First-principles data

Calculations on trigonal In5N6Sc [P3m1] with GGA-PBEsol yield a shear modulus (Hill average) of 52.22 GPa, a Young's modulus (Hill average) of 139.1 GPa, an elastic constant C11 of 218.6 GPa, an elastic constant C12 of 111.9 GPa and an elastic constant C13 of 94.87 GPa. Calculations on cubic AlNbO4 [F-43m] with GGA-PBEsol yield a shear modulus (Hill average) of 20.56 GPa, a Young's modulus (Hill average) of 57.54 GPa, an elastic constant C11 of 112.8 GPa, an elastic constant C12 of 86.45 GPa and an elastic constant C44 of 27.71 GPa. With SevenNet-0 (machine-learned potential), we obtain for cubic AsBi3Tl4 [P-43m] a shear modulus (Hill average) of 7.76 GPa, a Young's modulus (Hill average) of 21.74 GPa, an elastic constant C11 of 44.72 GPa, an elastic constant C12 of 32.07 GPa, an elastic constant C44 of 8.90 GPa and a Poisson's ratio (Hill average) of 0.400. Calculations on tetragonal ordered YCoSi0.75Ge0.25 [I4mm] with PET-OMat-S (machine-learned potential) yield a shear modulus (Hill average) of 54.23 GPa, a Young's modulus (Hill average) of 134.9 GPa, a highest zone-centre vibration of the computed cell of 352.2 cm⁻¹, an energy of mixing from YCoSi and YCoGe in the P4/nmm structure of 1.465 meV/atom, a Poisson's ratio (Hill average) of 0.244 and a longitudinal speed of sound in a polycrystal of 5.221 km/s. With PET-OMAD-S (machine-learned potential), we obtain for cubic Hf2MoPt [Fm-3m] a shear modulus (Hill average) of 77.85 GPa, a Young's modulus (Hill average) of 203.8 GPa, an elastic constant C11 of 287.2 GPa, an elastic constant C12 of 122.7 GPa, an elastic constant C44 of 75.02 GPa and a Poisson's ratio (Hill average) of 0.309. With PET-MAD-S 1.6+D3(BJ) (machine-learned potential), we obtain for tetragonal Br2F4GeRb2 [I4/mmm] a shear modulus (Hill average) of 3.95 GPa, a Young's modulus (Hill average) of 11.11 GPa, an elastic constant C11 of 37.39 GPa, an elastic constant C12 of 8.77 GPa, an elastic constant C13 of 13.08 GPa and an elastic constant C33 of 31.16 GPa. With PET-OMAD-S (machine-learned potential), we obtain for trigonal Si5Sn [P3m1] a shear modulus (Hill average) of 38.18 GPa, a Young's modulus (Hill average) of 98.02 GPa, an elastic constant C11 of 132.3 GPa, an elastic constant C12 of 49.16 GPa, an elastic constant C13 of 42.73 GPa and an elastic constant C33 of 145.4 GPa. Calculations on monoclinic BeSe4TeZn4 [Cm] with GGA-PBEsol yield a shear modulus (Hill average) of 30.73 GPa, a Young's modulus (Hill average) of 79.39 GPa, a Poisson's ratio (Hill average) of 0.292, a longitudinal speed of sound in a polycrystal of 4.419 km/s and a transverse speed of sound in a polycrystal of 2.397 km/s.